Calculated properties

Within one-shot HSE06 on r²SCAN+rVV10 orbitals and geometries, the 6-cation-layer free-standing (001) slab of α-PbO$_2$-structured TiO$_2$ (Pbcn) (hkl for a 4.5 × 5.5 × 4.9 Å cell, 2×1 in-plane cell, +2 HF per face per 50 Å²) (remark: not checked against measurements; these methods wrongly put other TiO2 phases below rutile) is found to have a total energy referenced to the bulk P42/mnm rutile phase and isolated HF molecules (T = 0 K) of 10.7 meV per cation and an energy of the parent bulk crystal relative to bulk rutile (P42/mnm) of -8.7 meV per cation.